Simulation summary

When Ge substituting for In in alpha′-Ag3In (space group Pm-3m) (1 in 8) is calculated with r²SCAN+rVV10, the substitution energy is 0.83 eV.
When the (11-20) surface of CsRbH2 (space group R-3m) (11.0 Å film) is calculated with HSE06@PBE, the valence band maximum below the vacuum level is 3.73 eV.
When alpha-cristobalite-like CO2(001) (thickness t = 4.2 Å) is calculated with GGA-PBEsol, the valence band maximum below the vacuum level is 9.18 eV.
When 2H-S2Sn (space group P-3m1) is calculated with LDA, the formation energy per atom is -0.50 eV atom⁻¹. Measurements on it find a formation enthalpy of -40 kcal/mol (298 K).